First-principles data

Rb$_{2}$SrPaS$_{4}$ (P2/m) was studied in r²SCAN+rVV10, where its m*$_{h}$,b equals 8.1 m₀.
Within r²SCAN+U, CrWO4 (Cmmm) is found to have an E_above_hull of 0.0 meV per atom and a ρ of 7.76 g/cm3.
Within r²SCAN+rVV10, Ca$_{5}$Bi$_{3}$ (P6$_{3}$/mcm) is found to have a NN Ca–Bi separation of 3.13 Å.
Within r²SCAN+rVV10, SrYInCl6 (P-31c) is found to have a valence-band hole effective mass within the ab plane of 1.1 m₀ and a hole effective mass along the c axis of 1.0 m₀.